Calculated properties

Cu8Zn3GeS12 [Cm]; r²SCAN; ρ 4.44 g/cm3; cohesive energy of the solid 3.61 eV/atom; density of states at the Fermi level 0.494 per eV per atom
Ca₄Sb₂S [I4̄2d, No. 122]; r2SCAN+rVV10; ρ 3.71 g/cm3; formation energy ΔEcp relative to the most competing phases 68 meV/atom; cohesive energy of the solid 4.02 eV/atom
Ag₂Zn₂Fe(PO₄)₃ [P2₁, No. 4]; r2SCAN+U; ρ 4.05 g/cm3; formation energy ΔEcp relative to the most competing phases 30 meV/atom
CoIr₄ [I4/m, No. 87]; r²SCAN; ρ 20.15 g/cm3; formation energy ΔEcp relative to the most competing phases 6 meV/atom; cohesive energy of the solid 6.64 eV/atom; density of states at the Fermi level 0.77 per eV per atom
ZrBeSi [P63/mmc]; r²SCAN; ρ 4.89 g/cm3; formation energy ΔEcp relative to the most competing phases -106 meV/atom; cohesive energy of the solid 5.50 eV/atom; density of states at the Fermi level 0.14 per eV per atom; vs experiment: density = 4.95 g/cm³ (filled NiAs type, X-ray diffraction)
AgTaTe₂ [P6₃mc, No. 186]; r2SCAN+rVV10; ρ 9.18 g/cm3; formation energy ΔEcp relative to the most competing phases 150 meV/atom; cohesive energy of the solid 4.30 eV/atom; density of states at the Fermi level 0.02 per eV per atom
Cu₂₁OTe₁₆ [P1, No. 1]; r²SCAN; ρ 7.12 g/cm3; formation energy ΔEcp relative to the most competing phases 38 meV/atom; cohesive energy of the solid 3.27 eV/atom; density of states at the Fermi level 0.44 per eV per atom
RbBaP [P6₃/mmc, No. 194]; r2SCAN+rVV10; ρ 4.38 g/cm3; formation energy ΔEcp relative to the most competing phases 12 meV/atom; cohesive energy of the solid 3.09 eV/atom
zinc-blende ZnSe; r2SCAN+rVV10; ρ 5.34 g/cm3; formation energy ΔEcp relative to the most competing phases -494 meV/atom; cohesive energy of the solid 3.02 eV/atom; vs experiment: density = 5.266 g/cm³, cohesive energy = 2.58 eV per atom (printed per chemical bond, four bonds per atom pair)
InGaAs₂ [Pna2₁, No. 33]; r2SCAN+rVV10; ρ 5.52 g/cm3; formation energy ΔEcp relative to the most competing phases 16 meV/atom; cohesive energy of the solid 3.33 eV/atom
BeThN₂ [R3̄m, No. 166]; r2SCAN+rVV10; ρ 6.83 g/cm3; formation energy ΔEcp relative to the most competing phases 122 meV/atom; cohesive energy of the solid 6.44 eV/atom; vs experiment: BeThN2 (hexagonal): density = 9.464 g/cm³ (X-ray density)
Cu4Ge3O8 [R-3m]; r²SCAN; ρ 6.11 g/cm3; formation energy ΔEcp relative to the most competing phases 114 meV/atom; cohesive energy of the solid 4.51 eV/atom
ThAu₂ [P6/mmm, No. 191]; r²SCAN; ρ 15.20 g/cm3; formation energy ΔEcp relative to the most competing phases -61 meV/atom; cohesive energy of the solid 5.01 eV/atom; density of states at the Fermi level 0.52 per eV per atom
(P2Cl2)(AsCl3)4 [P-1]; rev-vdW-DF2; ρ 2.33 g/cm3; formation energy ΔEcp relative to the most competing phases 76 meV/atom
Cs₂SnH₂F₄ [I4/mmm, No. 139]; r2SCAN+rVV10; ρ 4.22 g/cm3; formation energy ΔEcp relative to the most competing phases 58 meV/atom; cohesive energy of the solid 3.58 eV/atom
CsRu(CN)3 [Fm-3m]; r2SCAN+rVV10; ρ 3.72 g/cm3; formation energy ΔEcp relative to the most competing phases -46 meV/atom; cohesive energy of the solid 5.88 eV/atom
InTaCl3 [R-3]; r2SCAN+rVV10; ρ 5.25 g/cm3; formation energy ΔEcp relative to the most competing phases 55 meV/atom; cohesive energy of the solid 4.26 eV/atom
Nd₂Cd₅S₈ [P2/m, No. 10]; r²SCAN; ρ 4.69 g/cm3; formation energy ΔEcp relative to the most competing phases 103 meV/atom
CdGa₂SnP₄ [I4̄, No. 82]; r2SCAN+rVV10; ρ 4.57 g/cm3; formation energy ΔEcp relative to the most competing phases 20 meV/atom; cohesive energy of the solid 3.45 eV/atom
MgMnB₄ [Pbam, No. 55], ISPIN = 1; HSE; ρ 3.99 g/cm3
K₂AgAu₂ [Cmce, No. 64]; r2SCAN+rVV10; ρ 7.15 g/cm3; formation energy ΔEcp relative to the most competing phases 15 meV/atom; cohesive energy of the solid 2.73 eV/atom; density of states at the Fermi level 0.28 per eV per atom
NiSeS [Imma]; r2SCAN+rVV10; ρ 5.16 g/cm3; formation energy ΔEcp relative to the most competing phases 72 meV/atom; cohesive energy of the solid 3.89 eV/atom; density of states at the Fermi level 0.32 per eV per atom
CaN₄ [I4/mmm, No. 139]; r²SCAN; ρ 2.37 g/cm3; formation energy ΔEcp relative to the most competing phases 65 meV/atom; cohesive energy of the solid 4.58 eV/atom; density of states at the Fermi level 0.61 per eV per atom
Ba2Ni2Cu [Cmce]; r²SCAN; ρ 6.60 g/cm3; formation energy ΔEcp relative to the most competing phases 109 meV/atom; cohesive energy of the solid 3.37 eV/atom; density of states at the Fermi level 0.56 per eV per atom